First-principles data

We ran r2SCAN on Sc2Ca3S5 (space group C2/m) and found that its energy width ΔE of the transparent range above the lowest plasmon resonance is 1.73 eV, its spectral bandwidth of optical hyperbolicity is 0.00 eV, its chroma is 6, its CIELAB L* is 34, its CIELAB red–green component is 5 and its CIELAB yellow-blue coordinate b* is -3.
When V6Ti4TlCsO24 (space group R-3) is calculated with r2SCAN+U, the computed minimum direct band gap is 2.80 eV.